{"formula": "CoPtCu4 intermetallic", "sg": "P-3m1", "case": "(10-10)-oriented surface, 6.7 Å thick film", "xc": "DFT-HSE06", "computed band gap [eV]": 0.0}
{"formula": "LaZr2Sn intermetallic", "sg": "Cmcm", "case": "(001)-oriented surface, 8.8 Å thick film", "xc": "PET-OMat-S (machine-learned potential)", "surface energy [J/m2]": 1.2}
{"formula": "Hf6CoSe2 (hafnium cobalt selenide)", "sg": "P31m", "case": "Br(Se), 1 of 6 replaced", "xc": "DFT-PBEsol", "density of states within about 0.4 eV of the Fermi level [states/eV per atom]": 0.634}
{"formula": "MgSc2In", "sg": "Fm-3m", "case": "Ca substituting for Mg, 1 in 8", "xc": "DFT-r2SCAN", "lattice constant a [Å]": 7.138, "mean distance from the doped site to its 8 nearest neighbours [Å]": 3.194, "change in volume per atom [%]": 1.782}
{"formula": "La3Rh2In3", "sg": "P-62m", "xc": "DFT-r2SCAN", "bulk modulus [GPa]": 71}
{"formula": "NbW3S4Se4", "sg": "P-6m2", "case": "neutral S vacancy (next to 3 W), 36-atom cell", "xc": "r²SCAN+rVV10", "density of states within about 0.4 eV of the Fermi level [states/eV per atom]": 0.260}
{"formula": "Pt2Pd7 intermetallic", "sg": "P-31m", "case": "Vac(Pd)^{0} (next to 10 Pd and 2 Pt), in the palladium-rich limit, using a cell of 27 atoms", "xc": "DFT-PBEsol", "formation energy [eV]": 1.4}
{"formula": "TaMoN", "sg": "P4/nmm", "case": "(110) surface, 10.8 Å film", "xc": "DFT-r2SCAN", "surface energy [J/m2]": 2.5}
{"formula": "Pd2Si (palladium silicide)", "sg": "P4/nmm", "case": "Ge(Si), 1 of 8 replaced", "xc": "DFT-r2SCAN", "substitution energy [eV]": 0.4}
{"formula": "MgCd2S2Te", "sg": "P3m1", "case": "As(S) (next to 1 Cd and 3 Mg), 1 of 18 replaced", "xc": "DFT-PBEsol", "computed widest gap near the Fermi level [eV]": 0.359, "computed gap between filled and empty levels [eV]": 0.000}
{"formula": "Cd2Sn2Bi3Sb (cadmium tin bismuth antimonide)", "sg": "C2", "xc": "DFT-PBEsol", "volume [Å³/atom]": 37}
{"formula": "SrCd2Ge2 (strontium cadmium germanide)", "sg": "I4/mmm", "xc": "DFT-PBEsol", "formation energy [eV/atom]": -0.3}